Calculated properties

[r²SCAN] titanium nitride (TiN) (No. 225), (100) cleavage with Mn replacing Ti atoms at the fracture plane, 2.79 Mn/nm² (1 per 4 in-plane primitive cells), charge-neutral cell, cleaved between planes 2.12 Å apart, Ti and N in the outermost layer of both faces (remark: not checked against measurements): segregation energy per Mn atom from the bulk to the relaxed fracture surface (negative for an embrittler) = -0.52 eV, relative change in relaxed work of separation with respect to the pure crystal = -7.8 %, relaxed W_sep (total for the two surfaces) = 2.73 J/m²